crystal	space group	functional	energy gain of the most stable altermagnetic configuration over the lowest non-altermagnetic one [meV per magnetic atom]
CoTeO₄	P2₁/c, No. 14	r2SCAN+U	-4.7
Mn₂O₃	C2/c, No. 15	r2SCAN+U	-45.4
Cs4AgCu(HF2)F7	Pmmm	r2SCAN+U+rVV10	-2.5
Sr₃VO₆	Cmc2₁, No. 36	DFT (r2SCAN)	-3.7
AlOsO₄	P2₁/c, No. 14	DFT (r2SCAN)	-53.0
YCoC	P4₂/mmc, No. 131	DFT (r2SCAN)	-144.9
SrGeRuO₅	C2/c, No. 15	DFT (r2SCAN)	-2.6
Cu₂Ni₅O₈	I4/m, No. 87	r2SCAN+U	-68.9